According to r²SCAN+rVV10, the etch step (*Si)2(*SiCl)SnCl + HCl(g) → (*Si)2SnCl2 + *SiHCl (HCl breaking the Sn-Si dimer bond; Sn in place of the reacting Si atom) on (2×1) Si(100) with one chlorine atom chemisorbed on each atom of the surface dimers (1.18 nm² supercell) has a change Δp in the outward component of the cell's electric dipole moment from the starting surface to the activated complex of -0.13 e Å, a net charge on the reacting Sn atom at the transition state from Hirshfeld population analysis of 0.32 e, a net charge on the reacting Si atom at the transition state from Hirshfeld population analysis of 0.12 e, a net charge on the reacting Cl atom at the transition state from Hirshfeld population analysis of -0.18 e, a net charge on the reacting H atom at the transition state from Hirshfeld population analysis of -0.04 e and a change in outward dipole moment per cell from the initial surface to the adsorbed products of -0.04 e Å.
According to r²SCAN+rVV10, the etch step (*O)3Si(OH) + H2O(g) + NH3(g) → (*O)2Si(OH)2 + *OH + NH3(g) (H2O breaking the Si-O back bond, with NH3 as the proton's relay) on a-SiO₂ with 4.1 surface OH sites per nm² (at the silicon atom originally bound to oxygen at 1.59, 1.62, 1.64 and 1.65 Å, with the 1.62 Å bond being cleaved, 1.45 nm² slab model) (remark: one patch of a glass that a learned potential made; one site of one small amorphous model; the surface is metastable, as it has a lower form) has a Δμ⊥ per cell (outward positive, post-step minus pre-step surface, any gas product gone) of 0.03 e Å.